Simulation summary

When Hf on W's site in free-standing monolayer 2H-WS2 is calculated with rev-vdW-DF2, the ground-state charge for electron chemical potential at midgap is -1 e.

When Bi_P substitutional impurity in free-standing 2D black phosphorus (phosphorene) is calculated with dielectric-dependent range-separated hybrid r²SCAN, the ground-state charge for electron chemical potential at midgap is 0.00 e and the sole stable charge state is 0.00 e.

When an adatom of Bi on free-standing monolayer GaSe is calculated with dielectric-dependent range-separated hybrid r²SCAN (remark: a charge is only barely stable), the ground-state charge for electron chemical potential at midgap is 0.00 e, the most positive thermodynamically stable charge is 1 e and the most negative stable charge state is -1 e.

When O on S's site beside O on S's site in the same plane in free-standing monolayer 2H-MoS2 is calculated with rev-vdW-DF2, the ground-state charge for electron chemical potential at midgap is 0.00 e.